Within LDA on r2SCAN+rVV10 geometries, a ferroelectric Pca2_1 ZrO<sub>2</sub>(001) film sandwiched between W(110) electrodes under short-circuit conditions (8 cation planes thick, bcc W strained to fit the film, abrupt single-domain model, polarization counted from cubic fluorite, with 1/2 O added and 1/2 H added for each outermost cation at its top interface) (remark: not checked against measurements) is found to have a difference in electron barrier height averaged over both contacts (upward minus downward polarisation) of -0.18 eV and an energy difference between polarization states (up minus down) of 0.04 J m-2.